First-principles data

With rev-vdW-DF2, we obtain for CH3CH2I adsorbed on Co(0001) a d_min(I–Co), adsorbate I to surface Co of 2.61 Å, a d(C–H) in the adsorbate of 1.10 Å, a d(C–C) in the adsorbate of 1.50 Å and a d(C–I) in the adsorbate of 2.27 Å. Calculations on SiI3* on Co/Si-terminated CoSi2(110) with rev-vdW-DF2 (remark: some starts fell apart, so it may be short-lived) yield a d_min(I–Co), adsorbate I to surface Co of 2.63 Å, a d_min(Si–Co), adsorbate Si to surface Co of 2.20 Å, a shortest bond between an Si atom of the adsorbate and an Si atom of the surface of 2.81 Å, a d_min(I–Si), adsorbate I to surface Si of 2.99 Å and a longest I-Si bond length in the adsorbate of 2.72 Å.